First-principles data

| compound | space group | functional | result |
|---|---|---|---|
| tetragonal VNiRh$_{2}$ | P4/mmm, tetragonal | DFT-r2SCAN | site moments (V) -0.48 μB; site moments (Ni) 0.63 μB; site moments (Rh) 0.33 μB |
| orthorhombic TiFeAl | Pnma, orthorhombic | DFT-r2SCAN | site moments (Ti) -0.71 μB; site moments (Fe) 2.06 μB; site moments (Al) -0.04 μB |
| tetragonal Ni$_{4}$FeS$_{4}$ | I$\bar{4}$2m, tetragonal | DFT-r2SCAN | site moments (Fe) 2.54 μB; site moments (S) -0.06 μB |
| orthorhombic NbMnSi | Pnma, orthorhombic | DFT-r2SCAN | site moments (Nb) -0.20 μB; site moments (Mn) 2.39 μB; site moments (Si) -0.05 μB |
| monoclinic MnFeSb$_{6}$ | C2/m, monoclinic | r2SCAN+rVV10 | site moments (Mn) 3.42 μB; site moments (Fe) -0.31 μB |
| orthorhombic Fe$_{2}$Ni$_{3}$Pd$_{3}$ | Pmmm, orthorhombic | DFT-r2SCAN | site moments (Fe) 3.39 μB |
| orthorhombic La$_{2}$NiN$_{3}$ | Immm, orthorhombic | DFT-r2SCAN | site moments (Ni) 0.38 μB |
| monoclinic K$_{5}$AmO$_{6}$ | C2/m, monoclinic | DFT-r2SCAN | site moments (Am) 2.45 μB |
| K2UPu2Se6 | C2/m | r2SCAN+rVV10 | site moments (U) 2.04 μB; site moments (Pu) 4.81 μB |
| triclinic CePa$_{9}$O$_{20}$ | P$\bar{1}$, triclinic | DFT-r2SCAN | site moments (Ce) 0.92 μB |
| YbUO4 | R-3m | r2SCAN+U | site moments (Yb) 0.78 μB; site moments (U) -0.77 μB |
| cubic TiFe$_{4}$Al | F$\bar{4}$3m, cubic | DFT-r2SCAN | site moments (Ti) -1.13 μB; site moments (Fe) 2.28 μB; site moments (Al) -0.14 μB |
| rhombohedral Gd$_{2}$Co$_{17}$ | R$\bar{3}$m, rhombohedral | DFT-r2SCAN | site moments (Gd) -7.32 μB |
| tetragonal Ca$_{2}$NiPt$_{3}$Ga$_{4}$ | P$\bar{4}$m2, tetragonal | DFT-r2SCAN | site moments (Ni) 0.31 μB |
| monoclinic LaYMg | C2/m, monoclinic | DFT-r2SCAN | site moments (Y) 0.18 μB |
| Cr5Ir | Cmmm | DFT-r2SCAN | site moments (Ir) 0.17 μB |
| tetragonal FeCoNi | I4mm, tetragonal | DFT-r2SCAN | site moments (Fe) 2.94 μB; site moments (Co) 2.03 μB; site moments (Ni) 0.78 μB |
| EuMg5Bi2Sb2 | P-3m1 | r2SCAN+rVV10 | site moments (Eu) 6.91 μB |
| CoNi2 | C2/m | DFT-r2SCAN | site moments (Co) 1.99 μB |
| Tl3AgMn2Se6 | C2/m | DFT-r2SCAN | site moments (Ag) -0.10 μB; site moments (Mn) 3.80 μB |
| UFe2Si2 | I4/mmm | DFT-r2SCAN | site moments (U) -2.26 μB; site moments (Fe) 2.53 μB; site moments (Si) -0.03 μB |
| tetragonal PdPt$_{4}$Ag | P4/mmm, tetragonal | DFT-r2SCAN | site moments (Pd) 0.20 μB |
| monoclinic MnZrSe$_{4}$ | C2/m, monoclinic | r2SCAN+rVV10 | site moments (Mn) 3.36 μB |
| orthorhombic LaVSe$_{3}$ | Pnma, orthorhombic | DFT-r2SCAN | site moments (V) 1.82 μB |
| tetragonal Ti$_{2}$CrSi$_{2}$ | P4/mbm, tetragonal | DFT-r2SCAN | site moments (Ti) -0.43 μB; site moments (Cr) 1.71 μB |
| cubic K$_{2}$NaGdF$_{6}$ | Fm$\bar{3}$m, cubic | DFT-r2SCAN | site moments (Gd) 6.82 μB |
| monoclinic MnNi$_{4}$Cu$_{3}$ | P2/c, monoclinic | DFT-r2SCAN | site moments (Mn) 3.64 μB |
| orthorhombic V$_{6}$WFe | Amm2, orthorhombic | DFT-r2SCAN | site moments (W) -0.14 μB; site moments (Fe) -1.74 μB |
| Rb3U3ZrS8 | R-3m | r2SCAN+rVV10 | site moments (U) 2.41 μB; site moments (Zr) 0.24 μB |
| tetragonal VRuRhGa | P4mm, tetragonal | DFT-r2SCAN | site moments (V) 1.00 μB; site moments (Ru) -0.12 μB; site moments (Rh) 0.17 μB |
| Rb2AgCl2F2 | I4/mmm | DFT-r2SCAN | site moments (Ag) 0.48 μB; site moments (Cl) 0.11 μB; site moments (F) 0.13 μB |
| VFeCoIr | Pmmm | DFT-r2SCAN | site moments (V) -1.42 μB; site moments (Fe) 2.75 μB; site moments (Co) 1.53 μB; site moments (Ir) 0.27 μB |